| crystal | space group | system | method | remark | result |
|---|---|---|---|---|---|
| MnHg2S3 (manganese mercury sulfide) | I-4m2, no. 119 | (100) plane strained biaxially by +1.5%, remaining dimensions unchanged | PBE | - | maximum local spin moment 4.337 μB |
| WHf2VO8 (tungsten hafnium vanadium oxide) | Pm, no. 6 | constrained to the WTi2VO8 lattice | PBEsol | - | density of electronic states g(E) within roughly 0.4 eV on either side of the Fermi level 0.300 states/eV per atom; spin polarization P close to the Fermi level 49.94 %; maximum local spin moment 1.194 μB |
| Ga6N5P | P3m1, no. 156 | - | GFN1-xTB (tight binding) | - | bulk modulus B0 85 GPa |
| Al3Ga3WO12 (aluminum gallium tungsten oxide) | R3, no. 146 | - | LDA | doubtful | effective mass of electrons 5.16 m0 |
| BaCd2P2 | P-3m1 | - | PBEsol | - | reciprocal of the direction-averaged inverse hole effective mass 0.127 m0 |
| hexagonal GST124 | R-3m, no. 166 | - | LDA | doubtful | density of electronic states g(E) within roughly 0.2 eV on either side of the Fermi level 0.335 states/eV per atom |
| rocksalt titanium nitride | Fm-3m, no. 225 | (001)-plane biaxial strain: +1.5% | GFN1-xTB (tight binding) | - | lowest q = 0 optical phonon frequency ν_opt (minus sign if imaginary) 245.7 1/cm |
| NbWTe4 (niobium tungsten telluride) | P-3m1, no. 164 | - | rev-vdW-DF2 | - | ΔEf -0.24 eV per atom |